Simulation summary

r2SCAN+rVV10 gives Pd2SbTe2 (P63/mmc) a Pd 4d electron count per atom (filled states) of 9.2, a Pd 4d-band center vs. EF (occupied states) of -3.63 eV, a Sb 5s electron count per atom (filled states) of 1.7, a Sb 5s-band center vs. EF (occupied states) of -9.68 eV, a Sb 5p electron count per atom (filled states) of 3.2 and a Sb 5p-band center vs. EF (occupied states) of -3.85 eV.
r2SCAN predicts that Ni2S6Ta9 (P-62m) has a Ni 3d electron count per atom (filled states) of 8.7, a Ni 3d-band center vs. EF (occupied states) of -2.91 eV, a Ta 5d electron count per atom (filled states) of 4.1, a Ta 5d-band center vs. EF (occupied states) of -3.02 eV, a S 3p electron count per atom (filled states) of 4.4 and a S 3p-band center vs. EF (occupied states) of -5.22 eV.
r2SCAN predicts that YRh2In (P4/mmm) has an Y 4d electron count per atom (filled states) of 2.0, an Y 4d-band center vs. EF (occupied states) of -3.09 eV, a Rh 4d electron count per atom (filled states) of 8.5, a Rh 4d-band center vs. EF (occupied states) of -2.51 eV, an In 5s electron count per atom (filled states) of 1.0 and an In 5s-band center vs. EF (occupied states) of -6.73 eV.
r2SCAN gives BiNbTi2 (P4/mmm) a Bi 6p electron count per atom (filled states) of 3.6 and a Bi 6p-band center vs. EF (occupied states) of -4.13 eV.